DFT results

Ca₂Ni₂B [C2/c]
functional: r²SCAN
magnetization M: 0.00 Bohr magnetons per atom

Na₃Co₅O₈ [R3̄m]
functional: r2SCAN+U
magnetization M: 0.00 Bohr magnetons per atom

SnBrCl [Pnma]
functional: r2SCAN+rVV10
magnetization M: 0.00 Bohr magnetons per atom

YUO₄ [I4₁/amd]
functional: r²SCAN
magnetization M: 0.17 Bohr magnetons per atom

Rb2PbSnO3 [R3m]
functional: r2SCAN+rVV10
magnetization M: 0.00 Bohr magnetons per atom

TiVO₄ [Pnc2]
functional: r²SCAN
magnetization M: 0.17 Bohr magnetons per atom

GdTa₃Ge [Pmmn]
functional: r²SCAN
magnetization M: 0.00 Bohr magnetons per atom

chalcopyrite silver indium sulfide [I4̄2d]
functional: HSE06
magnetization M: 0.00 Bohr magnetons per atom

C₃O₃N₃Br₃ [Fmm2]
functional: r2SCAN+D4
magnetization M: 0.00 Bohr magnetons per atom

tin(II) iodide [C2/m]
functional: r2SCAN+rVV10
magnetization M: 0.00 Bohr magnetons per atom

LuThPt [Fmmm]
functional: r²SCAN
magnetization M: 0.09 Bohr magnetons per atom

LiNiF₃ [R3̄]
functional: r2SCAN+U
magnetization M: 0.00 Bohr magnetons per atom

Hf3Ta2V2O13 [C2/m]
functional: GGA-PBE
magnetization M: 0.00 Bohr magnetons per atom

RbAgH2 [I-42d]
functional: r²SCAN
magnetization M: 0.00 Bohr magnetons per atom

Hf₂Ni₃Si [P6₃/mmc]
functional: r²SCAN
magnetization M: 0.00 Bohr magnetons per atom

SrLu₂TiO₆ [P2₁]
functional: r²SCAN
magnetization M: 0.00 Bohr magnetons per atom